InAl3PAs3 (space group R3m), Ti substituting for In, 1 in 4 by r²SCAN+D3(BJ)-ATM => total magnetic moment per cell 1 μB, largest single-site spin moment (m_max) 0.771 μB
trigonal ordered Sr0.25Ca0.75Zn2 (space group P3m1, No. 156), neutral H interstitial defect, 36-atom host supercell by HSE03 => electronic density of states near the Fermi level (within about 0.4 eV) 0.383 states/eV per atom
Ta2W2S7Te (space group P1), neutral Ta vacancy (6-fold site), 24-atom cell by rVV10 (remark: doubtful: it relaxed to a cell whose proportions differ from the given one's by over 8%) => electronic density of states near the Fermi level (within about 0.4 eV) 0.450 states/eV per atom
rhombohedral Mg2Pd3Sn2 (space group R3m, No. 160) by r²SCAN+SOC => electronic density of states near the Fermi level (within about 0.2 eV) 0.371 states/eV per atom
Ti2Pt2InBi (space group Fdd2), Ag substituting for Pt, 1 in 8 by DFT-PBEsol (remark: doubtful) => total magnetic moment per cell 0.332 μB, largest single-site spin moment (m_max) 0.071 μB
monoclinic Y2CoInGa (space group Cm, No. 8) by PET-OMat-S (machine-learned potential) => E_f -0.44 eV/atom
tetragonal V5Al4 (space group I4/mmm, No. 139), (110) slab, d_slab = 6.1 Å by PET-OMat-S (machine-learned potential) => surface formation energy 1.62 J/m²
cubic Ba2ZrTaO6 (space group Fm-3m, No. 225) by DFT (LDA) => electronic density of states near the Fermi level (within about 0.4 eV) 0.186 states/eV per atom, Voigt–Reuss–Hill shear modulus 98.48 GPa, Hill-averaged Young's modulus 252.0 GPa, highest zone-center phonon frequency of the computed cell 789.7 1/cm, energy relative to the composition-weighted average of BaTaO3 and BaZrO3 in their Pm-3m forms -7.075 meV/atom, polycrystalline Poisson's ratio ν (Hill average) 0.280
cubic ZrRhZnIn (space group F-43m, No. 216) by r²SCAN+SOC => electronic density of states near the Fermi level (within about 0.4 eV) 0.398 states/eV per atom
rhombohedral TlGaF6 (space group R-3, No. 148), Ge substitutional on Tl, site fraction 1/4 by PBEsol+SOC (remark: doubtful) => total magnetic moment per cell 0.162 μB, largest single-site spin moment (m_max) 0.025 μB
orthorhombic HfCoSi (space group Pnma, No. 62), Au substitutional on Co, site fraction 1/8 by SevenNet-l3i5 (machine-learned potential) => ΔE_sub 1.29 eV
chalcopyrite CdGeP2 (space group I-42d, No. 122) by hybrid DFT (HSE06) => theoretical width of the largest electronic gap close to EF 1.671 eV, theoretical energy separation between the highest filled and lowest empty states 1.671 eV [lab value: band gap 1.8 eV (0 K)]